First-principles data

MoSSe3Ta (space group P-3m1, trigonal), at 8 GPa / rVV10 / elastic modulus C33: 159.5 GPa / elastic modulus C44: 25.01 GPa / polycrystalline Poisson's ratio ν (Hill average): 0.302
L12 CrPd3 (space group Pm-3m, cubic) / PBEsol+DMFT / largest persistent d-electron local moment in the paramagnet: 4.166 Bohr magnetons / instantaneous d-shell moment (maximum over sites): 4.282 Bohr magnetons